{"formula": "NbRhCoAg", "sg": "Pmmm", "case": "biaxially strained by +3% in the (001) plane", "xc": "PET-MAD-S 1.6 (machine-learned potential)", "volume [A^3/atom]": 14.7}